Task: estimate the r2SCAN result for In3 Pt2 (P-3m1) (temperature: 300 K).
Answer: median mean free path of heat-carrying phonons 26 nm, median vg of heat-carrying phonons 1.8 km s⁻¹ and median τ of heat-carrying phonons 11 ps

Q: What does r2SCAN+U give for LaMnO4 (I41/amd) (at 300 K)?
A: The median mean free path of heat-carrying phonons is 38 nm, the median vg of heat-carrying phonons is 3.3 km s⁻¹ and the median τ of heat-carrying phonons is 12 ps.

Task: estimate the r2SCAN+U result for Ag4 Ni3 O10 Sb2 (C2/m) (temperature: 600 K).
Answer: median mean free path of heat-carrying phonons 45 nm, median vg of heat-carrying phonons 3.4 km s⁻¹ and median τ of heat-carrying phonons 15 ps

Task: estimate the r2SCAN result for AgCu2SbS4 (I-42m) (at 300 K).
Answer: median mean free path of heat-carrying phonons 24 nm, median vg of heat-carrying phonons 1.8 km s⁻¹ and median τ of heat-carrying phonons 13 ps